Simulation summary

PBEsol gives S6 W5 in P-31c (in the Cr5S6 lattice) a density of states within about 0.4 eV of the Fermi energy of 0.719 states/eV per atom.